{"compound": "gaseous Si(SiH3)", "system": "name: (silyl)silicon", "method": "r2SCAN-D4//ωB97X-D3(BJ)", "remark": "not checked against measurements", "vertical ionization energy [eV]": 7.97, "vertical electron affinity [eV]": 1.81, "adiabatic electron affinity [eV]": 1.96, "anion vertical detachment energy [eV]": 2.04}
{"compound": "gaseous SiCl2(OEt)", "system": "name: dichloro(ethoxo)silicon", "method": "ωB97M-V//ωB97X-D3(BJ)", "remark": "not checked against measurements", "vertical ionization energy [eV]": 8.38, "adiabatic ionization energy [eV]": 7.03, "vertical electron affinity [eV]": 1.41, "adiabatic electron affinity [eV]": 2.68, "anion vertical detachment energy [eV]": 3.58}
{"compound": "gaseous SnOF2", "system": "name: difluorooxotin", "method": "PBE0-D3(BJ)//ωB97X-D3(BJ)", "remark": "not checked against measurements", "vertical ionization energy [eV]": 11.03, "adiabatic ionization energy [eV]": 10.64, "vertical electron affinity [eV]": 1.82, "adiabatic electron affinity [eV]": 3.11, "anion vertical detachment energy [eV]": 4.01}
{"compound": "gaseous AlMe(nPr)", "system": "name: methyl(propyl)aluminium", "method": "r2SCAN-D4//ωB97X-D3(BJ)", "remark": "not checked against measurements", "vertical ionization energy [eV]": 6.86, "vertical electron affinity [eV]": 0.41, "adiabatic electron affinity [eV]": 0.82, "anion vertical detachment energy [eV]": 1.03}
{"compound": "gaseous Co(allyl)(CO)2", "system": "name: (allyl)dicarbonylcobalt", "method": "PBE0-D3(BJ)//ωB97X-D3(BJ)", "remark": "not checked against measurements; the double hybrid and the other functionals disagree", "vertical ionization energy [eV]": 6.95, "adiabatic ionization energy [eV]": 6.78, "adiabatic electron affinity [eV]": 0.91}
{"compound": "gaseous InCl2(NH3)", "system": "name: amminedichloroindium", "method": "PBE0-D3(BJ)//ωB97X-D3(BJ)", "remark": "not checked against measurements", "vertical ionization energy [eV]": 8.09, "adiabatic ionization energy [eV]": 6.99, "vertical electron affinity [eV]": 1.82, "adiabatic electron affinity [eV]": 2.62, "anion vertical detachment energy [eV]": 3.35}
{"compound": "gaseous SnCl2(NMe2)2", "system": "name: dichlorobis(dimethylamido)tin", "method": "ωB97M-V//ωB97X-D3(BJ)", "remark": "not checked against measurements", "vertical ionization energy [eV]": 8.59, "adiabatic ionization energy [eV]": 7.82, "adiabatic electron affinity [eV]": 1.58, "anion vertical detachment energy [eV]": 2.91}
{"compound": "gaseous SiCl2Br2", "system": "name: dibromodichlorosilane", "method": "B2GP-PLYP-D3(BJ)//ωB97X-D3(BJ)", "vertical ionization energy [eV]": 10.86, "adiabatic ionization energy [eV]": 10.43}
{"compound": "gaseous GaH2(NH2)", "system": "name: amidodihydridogallium", "method": "PBE0-D3(BJ)//ωB97X-D3(BJ)", "vertical ionization energy [eV]": 9.70}
{"compound": "gaseous SrMe2", "system": "name: dimethylstrontium", "method": "PBE0-D3(BJ)//ωB97X-D3(BJ)", "remark": "not checked against measurements", "vertical ionization energy [eV]": 6.81, "adiabatic ionization energy [eV]": 6.54, "vertical electron affinity [eV]": 0.67, "adiabatic electron affinity [eV]": 0.74, "anion vertical detachment energy [eV]": 0.76}
{"compound": "gaseous Ru(allyl)2(cod)", "system": "name: bis(allyl)(1,5-cyclooctadiene)ruthenium", "method": "ωB97M-V//ωB97X-D3(BJ)", "remark": "not checked against measurements", "vertical ionization energy [eV]": 7.49, "adiabatic ionization energy [eV]": 6.80}
{"compound": "gaseous GeH3(OMe)", "system": "name: methoxygermane", "method": "CCSD(T)//ωB97X-D3(BJ)", "remark": "not checked against measurements", "vertical ionization energy [eV]": 10.29, "adiabatic ionization energy [eV]": 9.74}
{"compound": "gaseous C3F8", "system": "name: octafluoropropane", "method": "PBE0-D3(BJ)//ωB97X-D3(BJ)", "vertical ionization energy [eV]": 13.11, "adiabatic ionization energy [eV]": 11.97}
{"compound": "gaseous TiCpBr", "system": "name: bromo(cyclopentadienyl)titanium", "method": "PBE0-D3(BJ)//ωB97X-D3(BJ)", "remark": "not checked against measurements", "vertical ionization energy [eV]": 6.86, "adiabatic ionization energy [eV]": 6.78, "vertical electron affinity [eV]": 0.62}
{"compound": "gaseous SnCl3(OPh)", "system": "name: trichloro(phenoxo)tin", "method": "PBE0-D3(BJ)//ωB97X-D3(BJ)", "remark": "not checked against measurements", "vertical ionization energy [eV]": 8.76, "adiabatic ionization energy [eV]": 8.08, "vertical electron affinity [eV]": 1.23, "adiabatic electron affinity [eV]": 2.51, "anion vertical detachment energy [eV]": 3.64}
{"compound": "gaseous AlCl(OMe)", "system": "name: chloro(methoxo)aluminium", "method": "ωB97M-V//ωB97X-D3(BJ)", "remark": "not checked against measurements", "vertical ionization energy [eV]": 8.48, "adiabatic ionization energy [eV]": 7.21, "vertical electron affinity [eV]": 1.54, "adiabatic electron affinity [eV]": 2.06, "anion vertical detachment energy [eV]": 2.52}
{"compound": "gaseous BH(NMe2)2", "system": "name: bis(dimethylamino)borane", "method": "r2SCAN-D4//ωB97X-D3(BJ)", "remark": "this method's mean absolute error is over its lab check's limit", "vertical ionization energy [eV]": 7.38}
{"compound": "gaseous Zr(CF3)Cl3", "system": "name: trichloro(trifluoromethyl)zirconium", "method": "PBE0-D3(BJ)//ωB97X-D3(BJ)", "remark": "not checked against measurements", "vertical ionization energy [eV]": 10.97, "adiabatic ionization energy (the cation is rearranged) [eV]": 9.50, "vertical electron affinity [eV]": 1.51, "adiabatic electron affinity [eV]": 1.98, "anion vertical detachment energy [eV]": 2.52}
{"compound": "gaseous NHtBu", "system": "name: tert-butylaminyl radical", "method": "PBE0-D3(BJ)//ωB97X-D3(BJ)", "remark": "not checked against measurements", "vertical ionization energy [eV]": 9.69, "adiabatic ionization energy (the cation is rearranged) [eV]": 4.94, "vertical electron affinity [eV]": 0.45, "anion vertical detachment energy [eV]": 0.68}
{"compound": "gaseous Rh(SiH3)(CO)3", "system": "name: tricarbonyl(silyl)rhodium", "method": "B2GP-PLYP-D3(BJ)//ωB97X-D3(BJ)", "remark": "not checked against measurements", "vertical ionization energy [eV]": 8.84, "adiabatic ionization energy [eV]": 8.31, "vertical electron affinity [eV]": 1.18, "adiabatic electron affinity [eV]": 1.84, "anion vertical detachment energy [eV]": 2.41}
{"compound": "gaseous AlH2(NH2)", "system": "name: amidodihydridoaluminium", "method": "CCSD(T)//ωB97X-D3(BJ)", "vertical ionization energy [eV]": 10.15}
{"compound": "gaseous Sn(O2CH)2", "system": "name: bis(formato)tin", "method": "ωB97M-V//ωB97X-D3(BJ)", "remark": "not checked against measurements", "vertical ionization energy [eV]": 9.75, "adiabatic ionization energy [eV]": 9.29, "adiabatic electron affinity (the anion is rearranged) [eV]": 0.96, "anion vertical detachment energy (the anion is rearranged) [eV]": 1.95}
{"compound": "gaseous SiH3(NH2)", "system": "name: aminosilane", "method": "CCSD(T)//ωB97X-D3(BJ)", "remark": "not checked against measurements", "vertical ionization energy [eV]": 10.08, "adiabatic ionization energy [eV]": 9.53}
{"compound": "gaseous InMe(vinyl)", "system": "name: methyl(vinyl)indium", "method": "CCSD(T)//ωB97X-D3(BJ)", "remark": "not checked against measurements", "vertical ionization energy [eV]": 6.92, "adiabatic ionization energy [eV]": 5.93, "vertical electron affinity [eV]": 0.99, "adiabatic electron affinity [eV]": 1.47, "anion vertical detachment energy [eV]": 1.74}